DFT results

- Zr2Sn3S5Se5 (space group P3m1), Se-site I (site 5 of 5), 1 out of 15: r2SCAN+D3(BJ) lattice constant a 3.746 Å, lattice constant c 30.49 Å, mean distance from the doped site to its 3 nearest neighbours 3.012 Å, change in volume per atom 0.950 %